Compound  Space group  System  Theory  Remark  Result
Ga2Al3As5  Cm  -  r²SCAN+D3(BJ)  -  volume 22.5 Å³/atom
wurtzite-stannite Cu2HgGeS4  -  Cl on the S site (ClS) (site 3 of 3), 1 in 16  DFT-HSE06  -  computed gap between filled and empty levels 0.000 eV
YScGa  P4/nmm  -  r²SCAN+SOC  -  density of states within about 0.4 eV of the Fermi level 1.071 states/eV per atom
Pb2CdSeTe2  P3m1  (11-20) surface, 6.6 Å film  DFT-r2SCAN  -  surface energy 0.36 J/m2
Rb2MgHF3  -  thin film exposing the (100) face, about 10 Å thick ({100} on the underlying tetragonal axes), with Tl for the outermost Rb  SOGGA  -  ionization energy 5.00 eV
Zn2InAl3O8  R-3m  -  DFT-r2SCAN  -  computed widest gap near the Fermi level 3.477 eV; computed gap between filled and empty levels 3.477 eV
Si2GeC3  Cm  -  PET-OMat-S (machine-learned potential)  -  volume 11.0 Å³/atom
K2CuP  Cmcm  neutral K vacancy defect (VK), 32-atom cell, from the pure elements  DFT-PBEsol  -  defect formation energy 1.08 eV
La3AgO6  P2/m  -  DFT-HSE06  -  computed smallest direct gap 2.700 eV
SiS2  P21/c  -  r²SCAN+D3(BJ)  -  mean electron mass 0.57 m_e
CaNiAgGe  P4/nmm  -  DFT-r2SCAN  -  lattice constant a 3.967 Å; lattice constant c 10.03 Å; density 5.879 g/cm³; mean distance to the nearest neighbour 2.636 Å; shortest distance between two atoms 2.340 Å
YGa6Al  P4/mmm  neutral C interstitial (C_i), 64-atom cell, from the pure elements  PET-OMAD-S (machine-learned potential)  -  defect formation energy 1.49 eV
MgV2O4  I41/amd  In substituting for Mg, 1 in 4  DFT-r2SCAN  not the ground state  lattice constant a 6.025 Å; lattice constant c 8.371 Å; mean distance from the doped site to its 4 nearest neighbours 2.060 Å; change in volume per atom 2.871 %
(001)-oriented HfNi2Te3 surface  C2/m  14.2 Å film  DFT-PBEsol  -  density of states within about 0.2 eV of the Fermi level 0.860 states/eV per atom
(010)-oriented Y6CSe5 surface  C2/m  11.9 Å film  r²SCAN+SOC  -  density of states within about 0.2 eV of the Fermi level 0.628 states/eV per atom
Sr4SeSI4  C2/m  -  vdW-DF-C09  -  hole mass (harmonic mean over directions) 0.603 m_e
Mn5Ir  P-62m  Zn on the Mn site (ZnMn) (next to 2 Ir and 10 Mn), 1 in 30  DFT-PBEsol  -  density of states within about 0.4 eV of the Fermi level 1.211 states/eV per atom
Ti3WAl2C2  P3m1  neutral antisite Al on the C sublattice (AlC) (next to 6 Ti), 32-atom cell, from the pure elements  AM05  doubtful: it includes the strain energy of another functional's geometry  defect formation energy 6.25 eV
Ca2AgGaN  P21/m  -  N12  -  density of states within about 0.2 eV of the Fermi level 0.335 states/eV per atom
CoNi2Sn4  C2/m  -  DFT-PBEsol  -  density of states within about 0.2 eV of the Fermi level 0.549 states/eV per atom; shear modulus (Hill average) 55.47 GPa; Young's modulus (Hill average) 144.0 GPa; Poisson's ratio (Hill average) 0.298; longitudinal speed of sound in a polycrystal 4.657 km/s; transverse speed of sound in a polycrystal 2.497 km/s
Sr2SnO2S2  C2/m  Se substituting for S, 1 in 8  DFT-r2SCAN  -  lattice constant a 12.14 Å; lattice constant b 3.846 Å; lattice constant c 7.061 Å; mean distance from the doped site to its 2 nearest neighbours 2.765 Å; change in volume per atom 1.040 %
Zr3CoSi3  C2/m  Mo substituting for Zr (7-fold site), 1 in 18  DFT-PBEsol  -  substitution energy 1.77 eV
Ta4Pd  Fmmm  (010) surface, 6.7 Å film  DFT-PBEsol  -  work function 4.75 eV
Ga3AlSeTe5  Cm  -  r²SCAN+rVV10  doubtful  mean electron mass 0.20 m_e